Crystal, Symmetry, Case, Theory, Remark, Result
monoclinic hafnium oxide, P21/c, "complex formed by a fluorine atom occupying an oxygen lattice site and an aluminum atom occupying a hafnium lattice site (F_O–Al_Hf), charge +1, spin 1/2, on the O site with 3 Hf at a mean 2.08 Å, about C1 symmetry", r2SCAN on HSE06 geometries, "a lower, rearranged state exists", net spin on all the Al atoms 0.00 electrons; net spin on all the F atoms 0.00 electrons; net spin on all the Hf atoms -0.03 electrons; net spin on all the O atoms 1.03 electrons
theta-alumina, C2/m, "oxygen–aluminum divacancy (V_O–V_Al), charge 0, spin 1/2, on the Al site with 4 O at a mean 1.77 Å and the O site with 3 Al at a mean 1.83 Å, about Cs symmetry", PBEsol on HSE06 geometries, -, net spin on all the Al atoms -0.01 electrons; net spin on all the O atoms 1.01 electrons
alpha-quartz silica, P3221, "complex formed by an interstitial copper atom and an aluminum atom occupying a silicon lattice site (Cu_i–Al_Si), charge -1, spin 1/2, about C2 symmetry", r2SCAN on HSE06 geometries, this charge is never the stable one, net spin on all the Al atoms 0.00 electrons; net spin on all the Cu atoms 0.32 electrons; net spin on all the O atoms 0.45 electrons; net spin on all the Si atoms 0.22 electrons
anatase (titanium dioxide), -, "aluminum atom occupying a titanium lattice site (Al_Ti), charge +1, spin 1, about Cs symmetry", r2SCAN on HSE06 geometries, "a lower, rearranged state exists", net spin on all the Al atoms -0.01 electrons; net spin on all the O atoms 2.13 electrons; net spin on all the Ti atoms -0.12 electrons
wurtzite AlN, P63mc, "vacancy of Al, charge 0, spin 3/2, about C3v symmetry", DFT-HSE06, -, net spin on all the Al atoms 0.01 electrons; net spin on all the N atoms 2.99 electrons
hafnon (hafnium silicate), -, "aluminum atom occupying a silicon lattice site (Al_Si), charge +1, spin 1, about C2 symmetry", DD-PBE0 on HSE06 geometries, "a lower, rearranged state exists", net spin on all the Al atoms -0.01 electrons; net spin on all the Hf atoms -0.04 electrons; net spin on all the O atoms 2.05 electrons; net spin on all the Si atoms -0.01 electrons
IGZO, P2/m, "complex formed by a gallium-site vacancy and an aluminum atom occupying a gallium lattice site (V_Ga–Al_Ga), Ga and Zn ordered in rows, charge -2, spin 1/2, about Cs symmetry", PBEsol on HSE06 geometries, -, net spin on all the Al atoms -0.01 electrons; net spin on all the Ga atoms 0.00 electrons; net spin on all the In atoms 0.00 electrons; net spin on all the O atoms 0.97 electrons; net spin on all the Zn atoms 0.04 electrons
c-silicon, -, "complex formed by a substitutional gold atom and a substitutional aluminum atom (Au_Si–Al_Si), charge -1, spin 1/2, about Cs symmetry", DFT-HSE06, -, net spin on all the Al atoms 0.01 electrons; net spin on all the Au atoms 0.17 electrons; net spin on all the Si atoms 0.82 electrons
m-zirconia, -, "aluminum atom occupying a zirconium lattice site (Al_Zr), charge 0, spin 1/2, about C1 symmetry", PBEsol on HSE06 geometries, "a lower, rearranged state exists", net spin on all the Al atoms -0.01 electrons; net spin on all the O atoms 1.04 electrons; net spin on all the Zr atoms -0.03 electrons
HZO, Pc, "complex formed by an oxygen-site vacancy and an aluminum atom occupying a hafnium lattice site (V_O–Al_Hf), polar orthorhombic phase, Hf and Zr in alternate (001) planes, charge +2, spin 1/2, on the O site with 2 Hf and 2 Zr at a mean 2.19 Å, about C1 symmetry", PBEsol on HSE06 geometries, -, net spin on all the Al atoms -0.01 electrons; net spin on all the Hf atoms 0.00 electrons; net spin on all the O atoms 1.02 electrons; net spin on all the Zr atoms -0.01 electrons